[DFT (r2SCAN)] AlAu2InSr (I-4m2): optical absorption per unit volume of a small spherical particle in water between 400 and 700 nm = 24 μm²/μm³, optical absorption per unit volume of a small spherical particle in water between 700 and 1350 nm = 5.5 μm²/μm³
[DFT (r2SCAN)] CuFe3Hf4 (P4/mmm): optical absorption per unit volume of a small spherical particle in water between 400 and 700 nm = 12 μm²/μm³, optical absorption per unit volume of a small spherical particle in water between 700 and 1350 nm = 6.5 μm²/μm³
[DFT (r2SCAN)] Ga3Ge2La3 (Cmcm): optical absorption per unit volume of a small spherical particle in water between 400 and 700 nm = 13 μm²/μm³, optical absorption per unit volume of a small spherical particle in water between 700 and 1350 nm = 6.4 μm²/μm³
[DFT (r2SCAN)] CuGaLaPd (R3m): optical absorption per unit volume of a small spherical particle in water between 400 and 700 nm = 24 μm²/μm³, optical absorption per unit volume of a small spherical particle in water between 700 and 1350 nm = 5.2 μm²/μm³
[r2SCAN+rVV10] As3La8PTe4 (R-3m): optical absorption per unit volume of a small spherical particle in water between 400 and 700 nm = 7.6 μm²/μm³, optical absorption per unit volume of a small spherical particle in water between 700 and 1350 nm = 17 μm²/μm³
[DFT (r2SCAN)] EuGa (C2/m): optical absorption per unit volume of a small spherical particle in water between 400 and 700 nm = 21 μm²/μm³, optical absorption per unit volume of a small spherical particle in water between 700 and 1350 nm = 5.8 μm²/μm³
[DFT (r2SCAN)] NiSiTa4 (I422): optical absorption per unit volume of a small spherical particle in water between 400 and 700 nm = 12 μm²/μm³, optical absorption per unit volume of a small spherical particle in water between 700 and 1350 nm = 4.5 μm²/μm³
[r2SCAN+rVV10] CuSe3Te4Y8 (R-3m): optical absorption per unit volume of a small spherical particle in water between 400 and 700 nm = 21 μm²/μm³, optical absorption per unit volume of a small spherical particle in water between 700 and 1350 nm = 13 μm²/μm³
[DFT (r2SCAN)] Mg2Ga2Al3 (C2/m): optical absorption per unit volume of a small spherical particle in water between 400 and 700 nm = 5.5 μm²/μm³, optical absorption per unit volume of a small spherical particle in water between 700 and 1350 nm = 2.8 μm²/μm³
[DFT (r2SCAN)] Rh2SnAs (Pmn21): optical absorption per unit volume of a small spherical particle in water between 400 and 700 nm = 12 μm²/μm³, optical absorption per unit volume of a small spherical particle in water between 700 and 1350 nm = 3.6 μm²/μm³
[DFT (r2SCAN)] Y2ScZn (Imm2): optical absorption per unit volume of a small spherical particle in water between 400 and 700 nm = 20 μm²/μm³, optical absorption per unit volume of a small spherical particle in water between 700 and 1350 nm = 7.1 μm²/μm³
[DFT (r2SCAN)] AlCr8Nb3 (R3m): optical absorption per unit volume of a small spherical particle in water between 400 and 700 nm = 8.2 μm²/μm³, optical absorption per unit volume of a small spherical particle in water between 700 and 1350 nm = 2.8 μm²/μm³
[DFT (r2SCAN)] AgGa2La8 (C2/m): optical absorption per unit volume of a small spherical particle in water between 400 and 700 nm = 16 μm²/μm³, optical absorption per unit volume of a small spherical particle in water between 700 and 1350 nm = 3.9 μm²/μm³
[r2SCAN+U] KSrFeCmO6 (F-43m): optical absorption per unit volume of a small spherical particle in water between 400 and 700 nm = 25 μm²/μm³, optical absorption per unit volume of a small spherical particle in water between 700 and 1350 nm = 5.7 μm²/μm³
[DFT (r2SCAN)] Co2InNp2 (P4/mbm): optical absorption per unit volume of a small spherical particle in water between 400 and 700 nm = 14 μm²/μm³, optical absorption per unit volume of a small spherical particle in water between 700 and 1350 nm = 4.5 μm²/μm³
[DFT (r2SCAN)] B4Pt5Sr2 (C2/m): optical absorption per unit volume of a small spherical particle in water between 400 and 700 nm = 18 μm²/μm³, optical absorption per unit volume of a small spherical particle in water between 700 and 1350 nm = 6.8 μm²/μm³
[DFT (r2SCAN)] DyPPt (P-6m2): optical absorption per unit volume of a small spherical particle in water between 400 and 700 nm = 17 μm²/μm³, optical absorption per unit volume of a small spherical particle in water between 700 and 1350 nm = 8.3 μm²/μm³
[r2SCAN+rVV10] Ba2OSc2Si2 (I4/mmm): optical absorption per unit volume of a small spherical particle in water between 400 and 700 nm = 15 μm²/μm³, optical absorption per unit volume of a small spherical particle in water between 700 and 1350 nm = 5.2 μm²/μm³
[DFT (r2SCAN)] BaPd2Ge (Pmmn): optical absorption per unit volume of a small spherical particle in water between 400 and 700 nm = 27 μm²/μm³, optical absorption per unit volume of a small spherical particle in water between 700 and 1350 nm = 4.6 μm²/μm³
[DFT (r2SCAN)] CuS4Sc6 (Cmcm): optical absorption per unit volume of a small spherical particle in water between 400 and 700 nm = 31 μm²/μm³, optical absorption per unit volume of a small spherical particle in water between 700 and 1350 nm = 7.0 μm²/μm³
[DFT (r2SCAN)] Mg3Ag12Al (P4/mmm): optical absorption per unit volume of a small spherical particle in water between 400 and 700 nm = 28 μm²/μm³, optical absorption per unit volume of a small spherical particle in water between 700 and 1350 nm = 0.59 μm²/μm³
[DFT (r2SCAN)] Hf2Rh4Si4Zr (Immm): optical absorption per unit volume of a small spherical particle in water between 400 and 700 nm = 13 μm²/μm³, optical absorption per unit volume of a small spherical particle in water between 700 and 1350 nm = 5.0 μm²/μm³
[DFT (r2SCAN)] BiO6PoSr2 (P21/c): optical absorption per unit volume of a small spherical particle in water between 400 and 700 nm = 3.7 μm²/μm³, optical absorption per unit volume of a small spherical particle in water between 700 and 1350 nm = 17 μm²/μm³
[DFT (r2SCAN)] Ag2Pt3Sr (P6/mmm): optical absorption per unit volume of a small spherical particle in water between 400 and 700 nm = 18 μm²/μm³, optical absorption per unit volume of a small spherical particle in water between 700 and 1350 nm = 3.8 μm²/μm³